First-principles data

When CuBe2BS4 (I-4) (carriers: electrons) is calculated with PBEsol, with the gap widened to HSE06's, the high-frequency dielectric constant with the band gap corrected to the HSE06 value is 5.9 and the static permittivity εs (HSE06-corrected band gap) is 7.9.

We ran PBEsol, with the gap widened to HSE06's on Th3P4-type Zr3N4 and found that its high-frequency dielectric constant with the band gap corrected to the HSE06 value is 10.7 and its static permittivity εs (HSE06-corrected band gap) is 41.1.

When orthorhombic TlInF6 (Pmn21, #31) (carriers: electrons) is calculated with PBEsol, with the gap widened to HSE06's, the high-frequency dielectric constant with the band gap corrected to the HSE06 value is 3.0 and the static permittivity εs (HSE06-corrected band gap) is 12.6.

We ran PBEsol, with the gap widened to HSE06's on rhombohedral TmBiO3 (R-3, #148) (carriers: electrons) (remark: 4f levels left out) and found that its high-frequency dielectric constant with the band gap corrected to the HSE06 value is 4.7 and its static permittivity εs (HSE06-corrected band gap) is 24.4.

When chalcopyrite CuAlS2 (carriers: electrons) is calculated with PBEsol, with the gap widened to HSE06's, the high-frequency dielectric constant with the band gap corrected to the HSE06 value is 5.6 and the static permittivity εs (HSE06-corrected band gap) is 7.5.

We ran PBEsol, with the gap widened to HSE06's on orthorhombic CuAlTe2 (Pmc21, #26) (carriers: electrons) and found that its high-frequency dielectric constant with the band gap corrected to the HSE06 value is 8.1 and its static permittivity εs (HSE06-corrected band gap) is 9.5.

When tetragonal BiMgSbO6 (P42nm, #102) (carriers: electrons) is calculated with PBEsol, with the gap widened to HSE06's, the high-frequency dielectric constant with the band gap corrected to the HSE06 value is 4.5 and the static permittivity εs (HSE06-corrected band gap) is 12.1.

We ran PBEsol, with the gap widened to HSE06's on zinc-blende AlP (carriers: holes) and found that its high-frequency dielectric constant with the band gap corrected to the HSE06 value is 7.3 and its static permittivity εs (HSE06-corrected band gap) is 9.5.

We ran PBEsol, with the gap widened to HSE06's on cubic Tm3Ag3Sb4 (I-43d, #220) (carriers: holes) (remark: 4f levels left out) and found that its high-frequency dielectric constant with the band gap corrected to the HSE06 value is 22.3 and its static permittivity εs (HSE06-corrected band gap) is 33.5.

We ran PBEsol, with the gap widened to HSE06's on trigonal TmAgSe2 (P-3m1, #164) (carriers: holes) (remark: 4f levels left out) and found that its high-frequency dielectric constant with the band gap corrected to the HSE06 value is 8.9 and its static permittivity εs (HSE06-corrected band gap) is 43.3.

When hexagonal ordered W0.5Mo0.5Se2 (P-6m2, #187) (carriers: electrons) is calculated with PBEsol, with the gap widened to HSE06's, the high-frequency dielectric constant with the band gap corrected to the HSE06 value is 11.5 and the static permittivity εs (HSE06-corrected band gap) is 11.8.

When tetragonal K2PtH4 (P4/mmm, #123) (carriers: electrons) is calculated with PBEsol, with the gap widened to HSE06's, the high-frequency dielectric constant with the band gap corrected to the HSE06 value is 3.2 and the static permittivity εs (HSE06-corrected band gap) is 6.7.

When hexagonal ordered W0.5Mo0.5S2 (P-6m2, #187) (carriers: holes) is calculated with PBEsol, with the gap widened to HSE06's, the high-frequency dielectric constant with the band gap corrected to the HSE06 value is 10.4 and the static permittivity εs (HSE06-corrected band gap) is 10.4.

When tetragonal MgSnN2 (I-42d, #122) is calculated with PBEsol, with the gap widened to HSE06's, the high-frequency dielectric constant with the band gap corrected to the HSE06 value is 5.4 and the static permittivity εs (HSE06-corrected band gap) is 9.4.

When chalcopyrite CuBSe2 (I-42d) (carriers: holes) is calculated with PBEsol, with the gap widened to HSE06's, the high-frequency dielectric constant with the band gap corrected to the HSE06 value is 8.4 and the static permittivity εs (HSE06-corrected band gap) is 9.3.

When tetragonal ZnAl2GeSb4 (I-42m, #121) (carriers: both) is calculated with PBEsol, with the gap widened to HSE06's, the high-frequency dielectric constant with the band gap corrected to the HSE06 value is 13.0 and the static permittivity εs (HSE06-corrected band gap) is 13.9.

We ran PBEsol, with the gap widened to HSE06's on orthorhombic LiAl3SnSb2 (Imm2, #44) (carriers: holes) and found that its high-frequency dielectric constant with the band gap corrected to the HSE06 value is 12.4 and its static permittivity εs (HSE06-corrected band gap) is 14.4.

When InAlTe2 (P63mc) (carriers: holes) is calculated with PBEsol, with the gap widened to HSE06's, the high-frequency dielectric constant with the band gap corrected to the HSE06 value is 7.5 and the static permittivity εs (HSE06-corrected band gap) is 9.2.

We ran PBEsol, with the gap widened to HSE06's on hexagonal ordered W0.5Mo0.5Te2 (P-6m2, #187) (carriers: holes) and found that its high-frequency dielectric constant with the band gap corrected to the HSE06 value is 16.3 and its static permittivity εs (HSE06-corrected band gap) is 17.5.

When tetragonal ordered Ga0.5Al0.5Sb (P-4m2, #115) is calculated with PBEsol, with the gap widened to HSE06's, the high-frequency dielectric constant with the band gap corrected to the HSE06 value is 12.1 and the static permittivity εs (HSE06-corrected band gap) is 13.4.

When tetragonal HgBeTe2 (I-42d, #122) (carriers: electrons) is calculated with PBEsol, with the gap widened to HSE06's, the high-frequency dielectric constant with the band gap corrected to the HSE06 value is 9.5 and the static permittivity εs (HSE06-corrected band gap) is 14.5.

We ran PBEsol, with the gap widened to HSE06's on HgZn3BeSe5 (P1) (carriers: electrons) and found that its high-frequency dielectric constant with the band gap corrected to the HSE06 value is 6.6 and its static permittivity εs (HSE06-corrected band gap) is 10.5.

When monoclinic ZnAs2 is calculated with PBEsol, with the gap widened to HSE06's, the high-frequency dielectric constant with the band gap corrected to the HSE06 value is 12.3 and the static permittivity εs (HSE06-corrected band gap) is 14.2.

When orthorhombic InGa4AlN6 (Pmm2, #25) (carriers: holes) is calculated with PBEsol, with the gap widened to HSE06's, the high-frequency dielectric constant with the band gap corrected to the HSE06 value is 5.3 and the static permittivity εs (HSE06-corrected band gap) is 10.0.

When Ge5S6 (F-43m) (carriers: both) is calculated with PBEsol, with the gap widened to HSE06's, the high-frequency dielectric constant with the band gap corrected to the HSE06 value is 5.2 and the static permittivity εs (HSE06-corrected band gap) is 7.1.

When InAl2Sb3 (Imm2) (carriers: electrons) is calculated with PBEsol, with the gap widened to HSE06's, the high-frequency dielectric constant with the band gap corrected to the HSE06 value is 11.1 and the static permittivity εs (HSE06-corrected band gap) is 12.6.

When BaMgZnP2 (P3m1) (carriers: electrons) is calculated with PBEsol, with the gap widened to HSE06's, the high-frequency dielectric constant with the band gap corrected to the HSE06 value is 9.1 and the static permittivity εs (HSE06-corrected band gap) is 18.1.

When orthorhombic BeP2 (Pna21, #33) (carriers: electrons) is calculated with PBEsol, with the gap widened to HSE06's, the high-frequency dielectric constant with the band gap corrected to the HSE06 value is 8.1 and the static permittivity εs (HSE06-corrected band gap) is 8.4.

We ran PBEsol, with the gap widened to HSE06's on LiAlC (F-43m) (carriers: electrons) and found that its high-frequency dielectric constant with the band gap corrected to the HSE06 value is 6.5 and its static permittivity εs (HSE06-corrected band gap) is 11.7.

We ran PBEsol, with the gap widened to HSE06's on hexagonal SiP (P63/mmc, #194) (carriers: holes) and found that its high-frequency dielectric constant with the band gap corrected to the HSE06 value is 8.0 and its static permittivity εs (HSE06-corrected band gap) is 8.5.

When trigonal BaZn2P2 (P-3m1, #164) (carriers: electrons) is calculated with PBEsol, with the gap widened to HSE06's, the high-frequency dielectric constant with the band gap corrected to the HSE06 value is 11.0 and the static permittivity εs (HSE06-corrected band gap) is 22.3.

When GaGeAsS (P-6m2) (carriers: holes) is calculated with PBEsol, with the gap widened to HSE06's, the high-frequency dielectric constant with the band gap corrected to the HSE06 value is 8.7 and the static permittivity εs (HSE06-corrected band gap) is 10.4.